Simulation summary

formula  symmetry  theory  net magnetization [Bohr magnetons per atom]
U$_3$HfZr$_2$N$_6$ (uranium hafnium zirconium nitride)  C2/m  DFT-r2SCAN  0.54